| formula | symmetry | case | method | remark | result |
|---|---|---|---|---|---|
| Au3Na2KC6 | C2/m, #12 | - | r²SCAN | - | K0 46 GPa |
| Pd6AlIn | Fm-3m | - | SevenNet-0 (machine-learned potential) | - | Hill-averaged shear modulus GH 39.95 GPa; Young's modulus E in the Hill approximation 110.6 GPa; C11 191.7 GPa; C12 143.8 GPa; C44 56.26 GPa; ν_VRH 0.385 |
| SrCaAuAl | Amm2 | (010) surface, 6.5 Å film | HSE | - | calculated energy band gap 0.00 eV |
| MgCo3Al2 | P4/mmm | (110) surface, 4.0 Å film | LDA | - | D(E) averaged from about 0.2 eV below to about 0.2 eV above EF 1.310 states/eV per atom; degree of spin polarisation around EF -52.16 %; highest spin magnetic moment among all atomic sites 1.134 Bohr magnetons |
| ZrIr2Cu | P4/mmm | neutral C interstitial, 32-atom cell, from the pure elements | HSE | doubtful: it includes the strain energy of another functional's geometry | defect formation enthalpy ΔHf -0.62 eV |
| Sn2Zr2S7Se | Pm, #6 | two-dimensional crystal, thickness of 2 layers | HSE06+D3 | - | electron effective mass 0.32 m_0 |
| B8 aluminum phosphide | - | (10-10) surface, 18.6 Å thick layer | rVV10 | - | D(E) averaged from about 0.2 eV below to about 0.2 eV above EF 0.211 states/eV per atom |
| Cu8Sn | I4/mmm | neutral Sn-on-Cu antisite (next to 10 Cu and 2 Sn), 27-atom cell | BEEF-vdW | - | D(E) averaged from about 0.4 eV below to about 0.4 eV above EF 0.299 states/eV per atom |
| Ti3HfC2N2 | P4mm, #99 | (110) surface, 10.9 Å thick layer | HSE | - | calculated energy band gap 0.00 eV |
| Hf2MgC | R-3m, #166 | - | MVS | - | D(E) averaged from about 0.4 eV below to about 0.4 eV above EF 0.371 states/eV per atom |
| SnAu2SrSe4 | I222, #23 | (010) surface, 15.8 Å thick layer | HSE | - | calculated energy band gap 1.84 eV |
| In2B2Sb3As | Cm, #8 | - | v2-sregTM | - | D(E) averaged from about 0.4 eV below to about 0.4 eV above EF 0.183 states/eV per atom |